First-principles data

PBEsol+D3 gives In4AlNP4 (R3m) (remark: doubtful: it includes the strain energy of another functional's geometry) an energy of formation of -0.1 eV per atom.